Computed values

| Crystal | Symmetry | Functional | Result |
|---|---|---|---|
| MoAs<sub>2</sub>O<sub>7</sub> | #14 | r2SCAN+SOC | spin-orbit-induced spin splitting in the valence band 0.00 meV; valence-band spin-splitting constant 0.00 eV Å; magnitude of the conduction-band spin splitting 0.00 meV; coefficient α of the linear-in-k spin splitting in the conduction band 0.00 eV Å |
| Ca<sub>6</sub>Bi<sub>3</sub>As | #14 | r2SCAN+SOC | spin-orbit-induced spin splitting in the valence band 0.00 meV; valence-band spin-splitting constant 0.00 eV Å; magnitude of the conduction-band spin splitting 0.00 meV; coefficient α of the linear-in-k spin splitting in the conduction band 0.00 eV Å |
| C<sub>16</sub>H<sub>16</sub>ClNO<sub>3</sub> | #4 | r2SCAN+SOC | spin-orbit-induced spin splitting in the valence band 0.00 meV; magnitude of the conduction-band spin splitting 0.00 meV |
| CuS<sub>2</sub>Cl | #14 | r2SCAN+SOC | spin-orbit-induced spin splitting in the valence band 0.00 meV; valence-band spin-splitting constant 0.00 eV Å; magnitude of the conduction-band spin splitting 0.00 meV; coefficient α of the linear-in-k spin splitting in the conduction band 0.00 eV Å |